C7H11CuI2N2 (C2/m); r²SCAN+rVV10; me*: 2.40 m₀
CeTeCl (Pnma, No. 62); r²SCAN+rVV10; electron density-of-states effective mass: 37 m₀; conduction band effective density of states Nc at room temperature: 5.7e+21 per cm³; gap to the next-higher conduction band in the same spin channel: 0.00 eV; hole mass: 28 m₀; valence band DOS mass: 11 m₀; effective DOS Nv (T = 300 K): 9.1e+20 per cm³
Ni₂Fe₇ (P3̄m1, No. 164); r²SCAN; Fe–Ni nearest-neighbor distance: 2.45 Å; Fe–Fe nearest-neighbor distance: 2.47 Å
Co₃FeSc₂ (R3̄m, No. 166); r²SCAN; magnetic moment at the Sc site: -0.48 μ_B; magnetic moment at the Fe site: 2.60 μ_B; magnetic moment at the Co site: 1.53 μ_B
AlLiPo₂ (I4̄2d, No. 122); r²SCAN+rVV10; Al–Po nearest-neighbor distance: 2.72 Å; Li–Po nearest-neighbor distance: 2.82 Å
U₃MnK₂O₁₁ (R3̄c, No. 167); r²SCAN+U; ratio of bulk modulus to shear modulus: 2.29; longitudinal elastic wave velocity (vl): 4.90 km/s; shear wave velocity: 2.57 km/s; average acoustic velocity: 2.88 km/s; Debye characteristic temperature: 350 K; minimum lattice thermal conductivity κ_min: 0.93 W m⁻¹ K⁻¹
FeMn₃La₂Si₄ (P4̄m2, No. 115); r²SCAN; Js: 0.18 T; electron spin polarisation at εF: -4 %
C₁₂H₂₂N₆O₁₀ (P1̄, No. 2); r²SCAN+rVV10; mean Bader basin volume V_Bader of C: 8.3 Å3; mean Bader basin volume V_Bader of H: 4.2 Å3; mean Bader basin volume V_Bader of O: 15.2 Å3; mean Bader basin volume V_Bader of N: 14.0 Å3